Relaxed structures from a DFT study of Ar on W's site at the ⟨100⟩ edge dislocation in W (Im-3m)

They can include metastable forms and reference structures, such as a clean host or a free molecule. Learned potentials proposed many of the starting structures, and made any amorphous part.

The defect in the dipole's cell (ArW587), relaxed in PBEsol with the first 376 atoms held:
588
Lattice="33.445 0 0 0.0809 31.2054 2.2307 0 0 8.9226" pbc="T T T"
W 2.45 0.112 2.232
W 15.821 0.064 2.232
W 5.795 0.27 2.232
W 12.425 0.322 2.232
W 9.115 0.389 2.233
W 27.504 1.912 2.231
W 30.802 2.045 2.232
W 17.658 2.068 2.232
W 0.664 2.185 2.232
W 3.999 2.333 2.232
W 14.274 2.309 2.232
W 7.396 2.539 2.232
W 10.779 2.627 2.232
W 22.636 4.068 2.231
W 25.859 4.076 2.231
W 19.402 4.161 2.232
W 29.096 4.163 2.231
W 16.137 4.323 2.232
W 32.348 4.284 2.231
W 2.171 4.414 2.232
W 12.809 4.541 2.233
W 5.481 4.56 2.232
W 8.957 4.834 2.232
W 21.084 6.326 2.231
W 24.266 6.288 2.231
W 27.449 6.329 2.231
W 17.896 6.437 2.232
W 30.641 6.422 2.231
W 0.392 6.541 2.232
W 14.69 6.59 2.232
W 3.595 6.667 2.232
W 11.393 6.681 2.233
W 6.807 6.814 2.232
W 22.718 8.534 2.231
W 25.854 8.534 2.232
W 19.59 8.608 2.232
W 28.993 8.598 2.231
W 16.487 8.743 2.232
W 32.126 8.707 2.232
W 1.792 8.837 2.232
W 13.454 8.913 2.232
W 4.85 8.987 2.232
W 7.802 9.185 2.233
W 10.563 9.183 2.232
W 21.205 10.814 2.231
W 24.3 10.77 2.231
W 27.401 10.803 2.231
W 18.135 10.932 2.232
W 30.495 10.9 2.231
W 0.12 11.032 2.232
W 15.109 11.109 2.232
W 3.159 11.185 2.232
W 12.132 11.34 2.232
W 6.156 11.366 2.233
W 9.147 11.52 2.232
W 31.969 13.237 2.232
W 16.683 13.304 2.232
W 1.557 13.392 2.232
W 13.679 13.516 2.232
W 4.576 13.559 2.232
W 7.603 13.698 2.233
W 10.657 13.694 2.232
W 33.437 15.603 2.232
W 15.21 15.702 2.232
W 3.022 15.76 2.233
W 6.063 15.893 2.233
W 9.124 15.944 2.233
W 12.184 15.875 2.233
W 1.46 17.969 2.232
W 4.512 18.101 2.233
W 13.72 18.072 2.232
W 7.584 18.179 2.233
W 10.661 18.172 2.233
W 2.935 20.306 2.233
W 6.028 20.403 2.233
W 9.13 20.437 2.233
W 12.224 20.392 2.233
W 1.303 22.499 2.233
W 4.436 22.608 2.233
W 7.576 22.673 2.232
W 10.712 22.672 2.233
W 2.789 24.784 2.233
W 5.981 24.877 2.233
W 9.164 24.918 2.233
W 12.345 24.88 2.233
W 1.082 26.922 2.233
W 4.334 27.044 2.233
W 7.571 27.131 2.233
W 10.794 27.138 2.233
W 32.765 29.021 2.232
W 2.628 29.161 2.232
W 5.926 29.295 2.233
W 12.462 29.318 2.232
W 9.198 29.371 2.233
W 30.98 31.095 2.232
W 0.782 0.036 4.463
W 4.119 0.189 4.463
W 14.101 0.205 4.463
W 7.46 0.346 4.463
W 10.766 0.388 4.463
W 19.317 1.969 4.462
W 29.15 1.976 4.462
W 32.454 2.115 4.462
W 15.971 2.182 4.463
W 2.324 2.257 4.463
W 5.684 2.424 4.463
W 12.457 2.529 4.462
W 9.075 2.605 4.463
W 21.022 4.102 4.462
W 24.245 4.059 4.462
W 27.475 4.113 4.462
W 17.77 4.238 4.462
W 30.719 4.221 4.462
W 0.532 4.348 4.462
W 14.488 4.428 4.463
W 3.808 4.481 4.462
W 7.179 4.674 4.463
W 10.594 4.912 4.462
W 22.674 6.297 4.462
W 25.855 6.3 4.462
W 19.489 6.374 4.462
W 29.042 6.37 4.462
W 16.29 6.512 4.463
W 32.237 6.48 4.462
W 1.988 6.603 4.462
W 5.187 6.731 4.463
W 13.061 6.655 4.463
W 8.479 6.904 4.462
W 24.284 8.525 4.462
W 21.151 8.563 4.462
W 27.423 8.559 4.462
W 30.56 8.65 4.462
W 18.032 8.67 4.462
W 0.24 8.77 4.463
W 14.951 8.826 4.463
W 3.329 8.908 4.463
W 11.968 9.009 4.462
W 6.335 9.067 4.464
W 9.197 9.36 4.463
W 22.75 10.782 4.462
W 25.85 10.777 4.462
W 28.95 10.845 4.462
W 19.666 10.865 4.462
W 16.614 11.014 4.463
W 32.033 10.962 4.462
W 1.644 11.107 4.463
W 13.614 11.212 4.463
W 4.661 11.273 4.463
W 7.637 11.475 4.463
W 10.658 11.481 4.463
W 30.446 13.166 4.462
W 0.043 13.313 4.463
W 15.179 13.408 4.463
W 3.068 13.475 4.463
W 6.085 13.639 4.463
W 12.176 13.619 4.463
W 9.13 13.722 4.463
W 1.507 15.683 4.463
W 4.54 15.831 4.463
W 13.7 15.797 4.463
W 7.59 15.933 4.464
W 10.656 15.926 4.463
W 2.984 18.04 4.463
W 12.194 18.133 4.463
W 6.046 18.15 4.464
W 9.123 18.187 4.464
W 1.396 20.244 4.463
W 4.48 20.361 4.463
W 7.579 20.429 4.463
W 10.68 20.424 4.464
W 2.869 22.557 4.463
W 6.007 22.647 4.463
W 12.279 22.643 4.463
W 9.146 22.681 4.463
W 1.193 24.726 4.463
W 4.387 24.836 4.464
W 7.574 24.906 4.463
W 10.756 24.91 4.463
W 2.711 26.986 4.463
W 5.955 27.093 4.463
W 9.185 27.148 4.463
W 12.408 27.104 4.463
W 0.975 29.091 4.463
W 4.28 29.231 4.463
W 14.113 29.237 4.463
W 7.566 29.345 4.463
W 10.829 29.363 4.463
W 32.647 31.17 4.463
W 2.45 0.112 6.693
W 15.821 0.064 6.694
W 5.795 0.27 6.694
W 12.425 0.322 6.694
W 9.115 0.389 6.694
W 27.504 1.912 6.693
W 30.802 2.045 6.693
W 17.658 2.068 6.693
W 0.664 2.185 6.693
W 3.999 2.333 6.693
W 14.274 2.309 6.694
W 7.396 2.539 6.694
W 10.779 2.627 6.694
W 22.636 4.068 6.693
W 25.859 4.076 6.693
W 19.402 4.161 6.693
W 29.096 4.163 6.693
W 16.137 4.323 6.693
W 32.348 4.284 6.693
W 2.171 4.414 6.693
W 12.809 4.541 6.694
W 5.481 4.56 6.694
W 8.957 4.834 6.694
W 21.084 6.326 6.693
W 24.266 6.288 6.693
W 27.449 6.329 6.693
W 17.896 6.437 6.693
W 30.641 6.422 6.693
W 0.392 6.541 6.693
W 14.69 6.59 6.693
W 3.595 6.667 6.693
W 11.393 6.681 6.694
W 6.807 6.814 6.693
W 22.718 8.534 6.693
W 25.854 8.534 6.693
W 19.59 8.608 6.693
W 28.993 8.598 6.693
W 16.487 8.743 6.693
W 32.126 8.707 6.693
W 1.792 8.837 6.693
W 13.454 8.913 6.693
W 4.85 8.987 6.694
W 7.802 9.185 6.694
W 10.563 9.183 6.694
W 21.205 10.814 6.693
W 24.3 10.77 6.692
W 27.401 10.803 6.693
W 18.135 10.932 6.693
W 30.495 10.9 6.693
W 0.12 11.032 6.693
W 15.109 11.109 6.693
W 3.159 11.185 6.693
W 12.132 11.34 6.693
W 6.156 11.366 6.694
W 9.147 11.52 6.694
W 31.969 13.237 6.693
W 16.683 13.304 6.693
W 1.557 13.392 6.693
W 13.679 13.516 6.694
W 4.576 13.559 6.694
W 7.603 13.698 6.694
W 10.657 13.694 6.694
W 33.437 15.603 6.694
W 15.21 15.702 6.693
W 3.022 15.76 6.694
W 6.063 15.893 6.694
W 9.124 15.944 6.694
W 12.184 15.875 6.694
W 1.46 17.969 6.694
W 4.512 18.101 6.694
W 13.72 18.072 6.694
W 7.584 18.179 6.694
W 10.661 18.172 6.694
W 2.935 20.306 6.694
W 6.028 20.403 6.694
W 9.13 20.437 6.694
W 12.224 20.392 6.694
W 1.303 22.499 6.694
W 4.436 22.608 6.694
W 7.576 22.673 6.694
W 10.712 22.672 6.694
W 2.789 24.784 6.694
W 5.981 24.877 6.694
W 9.164 24.918 6.694
W 12.345 24.88 6.694
W 1.082 26.922 6.694
W 4.334 27.044 6.694
W 7.571 27.131 6.694
W 10.794 27.138 6.694
W 32.765 29.021 6.693
W 2.628 29.161 6.694
W 5.926 29.295 6.694
W 12.462 29.318 6.694
W 9.198 29.371 6.694
W 30.98 31.095 6.693
W 0.782 0.036 8.924
W 4.119 0.189 8.924
W 14.101 0.205 8.925
W 7.46 0.346 8.925
W 10.766 0.388 8.925
W 19.317 1.969 8.924
W 29.15 1.976 8.924
W 32.454 2.115 8.924
W 15.971 2.182 8.924
W 2.324 2.257 8.924
W 5.684 2.424 8.925
W 12.457 2.529 8.924
W 9.075 2.605 8.925
W 21.022 4.102 8.924
W 24.245 4.059 8.924
W 27.475 4.113 8.924
W 17.77 4.238 8.924
W 30.719 4.221 8.924
W 0.532 4.348 8.924
W 14.488 4.428 8.925
W 3.808 4.481 8.924
W 7.179 4.674 8.924
W 10.594 4.912 8.924
W 22.674 6.297 8.924
W 25.855 6.3 8.924
W 19.489 6.374 8.924
W 29.042 6.37 8.923
W 16.29 6.512 8.924
W 32.237 6.48 8.924
W 1.988 6.603 8.924
W 5.187 6.731 8.925
W 13.061 6.655 8.925
W 8.479 6.904 8.924
W 24.284 8.525 8.924
W 21.151 8.563 8.924
W 27.423 8.559 8.924
W 30.56 8.65 8.924
W 18.032 8.67 8.924
W 0.24 8.77 8.924
W 14.951 8.826 8.924
W 3.329 8.908 8.924
W 11.968 9.009 8.924
W 6.335 9.067 8.925
W 9.196 9.36 8.925
W 22.75 10.782 8.924
W 25.85 10.777 8.924
W 28.95 10.845 8.924
W 19.666 10.865 8.924
W 16.614 11.014 8.925
W 32.033 10.962 8.924
W 1.644 11.107 8.925
W 13.614 11.212 8.924
W 4.661 11.273 8.925
W 7.637 11.475 8.925
W 10.658 11.481 8.925
W 30.446 13.166 8.924
W 0.043 13.313 8.925
W 15.179 13.408 8.924
W 3.068 13.475 8.924
W 6.085 13.639 8.925
W 12.176 13.619 8.925
W 9.13 13.722 8.925
W 1.507 15.683 8.924
W 4.54 15.831 8.924
W 13.7 15.797 8.924
W 7.59 15.933 8.924
W 10.656 15.926 8.924
W 2.984 18.04 8.924
W 12.194 18.133 8.924
W 6.046 18.15 8.924
W 9.123 18.187 8.924
W 1.396 20.244 8.924
W 4.48 20.361 8.924
W 7.579 20.429 8.924
W 10.68 20.424 8.924
W 2.869 22.557 8.924
W 6.007 22.647 8.924
W 12.279 22.643 8.924
W 9.146 22.681 8.924
W 1.193 24.726 8.924
W 4.387 24.836 8.924
W 7.574 24.906 8.924
W 10.756 24.91 8.924
W 2.711 26.986 8.924
W 5.955 27.093 8.924
W 9.185 27.148 8.924
W 12.408 27.104 8.924
W 0.975 29.091 8.924
W 4.28 29.231 8.924
W 14.113 29.237 8.924
W 7.566 29.345 8.924
W 10.829 29.363 8.924
W 32.647 31.17 8.924
W 22.948 22.002 2.148
W 24.237 1.84 2.237
W 20.967 1.9 2.234
W 22.77 13.035 2.227
W 25.847 13.027 2.227
W 19.712 13.135 2.229
W 28.917 13.105 2.23
W 21.25 15.335 2.223
W 24.308 15.259 2.225
W 27.369 15.314 2.222
W 30.408 15.445 2.229
W 18.223 15.503 2.229
W 22.782 17.516 2.222
W 25.826 17.506 2.223
W 28.851 17.648 2.221
W 19.762 17.694 2.222
W 31.872 17.812 2.229
W 16.751 17.9 2.229
W 24.297 19.689 2.21
W 27.277 19.823 2.22
W 21.319 19.852 2.216
W 30.275 20.015 2.223
W 18.329 20.09 2.223
W 33.311 20.173 2.23
W 15.297 20.271 2.23
W 25.639 21.985 2.179
W 28.589 22.208 2.217
W 20.001 22.268 2.218
W 31.642 22.364 2.23
W 16.948 22.455 2.23
W 13.841 22.596 2.231
W 29.856 24.531 2.227
W 18.729 24.605 2.23
W 33.042 24.665 2.234
W 15.533 24.767 2.232
W 27.966 26.644 2.237
W 31.261 26.792 2.23
W 17.304 26.88 2.232
W 14.03 27.045 2.233
W 26.036 28.669 2.24
W 19.161 28.902 2.234
W 29.432 28.868 2.229
W 15.774 29.136 2.233
W 24.312 30.824 2.243
W 20.986 30.92 2.233
W 27.63 30.922 2.228
W 17.603 31.144 2.232
W 21.943 24.422 2.293
W 26.674 24.384 2.275
W 20.639 26.664 2.252
W 22.573 28.675 2.252
W 24.264 26.475 2.383
W 22.786 19.707 4.441
W 25.799 19.713 4.441
W 19.826 19.976 4.45
W 24.246 21.845 4.43
W 21.466 22.144 4.428
W 27.106 22.113 4.436
W 22.606 1.854 4.467
W 25.868 1.858 4.466
W 24.307 13.016 4.46
W 21.236 13.074 4.459
W 27.384 13.056 4.46
W 18.193 13.21 4.461
W 22.776 15.278 4.457
W 25.841 15.269 4.457
W 19.732 15.407 4.457
W 28.891 15.372 4.458
W 31.924 15.522 4.462
W 16.716 15.601 4.462
W 24.304 17.48 4.453
W 21.259 17.578 4.456
W 27.349 17.557 4.456
W 30.363 17.727 4.458
W 18.256 17.794 4.457
W 33.387 17.892 4.461
W 15.24 17.993 4.461
W 28.774 19.921 4.451
W 31.788 20.096 4.459
W 16.819 20.184 4.459
W 13.765 20.339 4.462
W 30.108 22.289 4.458
W 18.472 22.36 4.457
W 33.19 22.434 4.461
W 15.396 22.533 4.461
W 24.925 24.359 4.455
W 20.324 24.497 4.475
W 28.253 24.454 4.473
W 31.443 24.6 4.461
W 17.135 24.688 4.462
W 13.94 24.832 4.463
W 22.472 26.452 4.491
W 26.268 26.547 4.469
W 29.622 26.721 4.465
W 18.964 26.778 4.468
W 32.895 26.859 4.463
W 15.666 26.967 4.464
W 24.306 28.609 4.482
W 20.904 28.756 4.478
W 27.747 28.78 4.471
W 31.101 28.949 4.463
W 17.463 29.025 4.465
W 22.655 30.854 4.477
W 25.968 30.854 4.475
W 19.309 31.022 4.467
W 29.306 31.014 4.465
W 22.863 21.926 6.638
W 25.683 21.942 6.621
W 21.9 24.436 6.616
W 26.701 24.403 6.633
W 24.238 1.838 6.697
W 20.967 1.902 6.696
W 22.77 13.034 6.692
W 25.846 13.026 6.692
W 19.712 13.135 6.692
W 28.917 13.105 6.692
W 21.25 15.332 6.692
W 24.308 15.259 6.688
W 27.369 15.311 6.692
W 30.408 15.445 6.69
W 18.223 15.503 6.691
W 22.781 17.515 6.684
W 25.829 17.507 6.683
W 28.854 17.646 6.691
W 19.756 17.688 6.69
W 31.873 17.812 6.691
W 16.75 17.899 6.691
W 24.297 19.679 6.686
W 21.311 19.846 6.686
W 27.278 19.832 6.681
W 30.273 20.015 6.691
W 18.329 20.088 6.691
W 33.311 20.172 6.692
W 15.296 20.271 6.692
W 28.597 22.211 6.688
W 19.984 22.27 6.686
W 31.644 22.365 6.691
W 16.943 22.455 6.69
W 13.84 22.596 6.694
W 29.861 24.529 6.695
W 18.724 24.602 6.697
W 33.043 24.665 6.692
W 15.533 24.767 6.695
W 24.238 26.38 6.695
W 27.957 26.636 6.7
W 20.64 26.654 6.697
W 31.26 26.791 6.695
W 17.303 26.878 6.697
W 14.029 27.045 6.694
W 22.622 28.634 6.708
W 25.983 28.625 6.708
W 19.166 28.901 6.702
W 29.424 28.865 6.701
W 15.774 29.135 6.694
W 24.312 30.82 6.707
W 20.992 30.917 6.704
W 27.624 30.918 6.704
W 17.602 31.144 6.695
Ar 24.266 23.456 7.902
W 22.605 1.853 8.926
W 25.868 1.858 8.925
W 24.307 13.02 8.921
W 21.237 13.076 8.922
W 27.384 13.057 8.921
W 18.194 13.214 8.922
W 22.778 15.287 8.919
W 25.839 15.278 8.918
W 19.736 15.415 8.921
W 28.889 15.376 8.92
W 31.924 15.523 8.923
W 16.716 15.604 8.922
W 24.304 17.497 8.915
W 21.278 17.614 8.913
W 27.332 17.587 8.912
W 30.359 17.728 8.92
W 18.26 17.794 8.92
W 33.386 17.893 8.923
W 15.241 17.994 8.923
W 22.839 19.816 8.911
W 25.756 19.803 8.909
W 28.76 19.938 8.915
W 19.837 19.99 8.917
W 31.783 20.098 8.92
W 16.823 20.189 8.921
W 13.766 20.34 8.923
W 21.515 22.142 8.911
W 27.063 22.116 8.905
W 30.096 22.292 8.92
W 18.494 22.369 8.92
W 33.189 22.435 8.923
W 15.401 22.533 8.923
W 20.362 24.508 8.919
W 28.245 24.462 8.917
W 31.444 24.598 8.925
W 17.141 24.688 8.925
W 13.941 24.832 8.924
W 22.541 26.427 8.945
W 26.084 26.395 8.945
W 29.614 26.712 8.925
W 18.974 26.767 8.929
W 32.895 26.858 8.924
W 15.666 26.967 8.926
W 20.926 28.732 8.93
W 27.684 28.721 8.926
W 31.098 28.949 8.924
W 17.465 29.022 8.925
W 22.66 30.847 8.928
W 25.963 30.846 8.926
W 19.311 31.02 8.926
W 29.293 31.002 8.924
W 24.309 28.57 8.962
W 24.319 24.269 10.135
